First-principles data

a-InGaZnO4 (cooling rate 270 K/ps), O atom (bonded to 1 In, 1 Ga and 1 Zn; 2.74 Å from the defect) at an O vacancy holding one H (charge +1; as H on metal; the missing O was bonded to 2 In and 2 Zn; nearest metals In at 1.9 Å, In at 2.4 Å, Zn at 2.8 Å, Zn at 2.8 Å and Zn at 3.0 Å) by HSE06 on r2SCAN geometries (remark: such values missed their lab check; a learned potential made the glass) → ¹⁷O QCC (C_Q) 6.33 MHz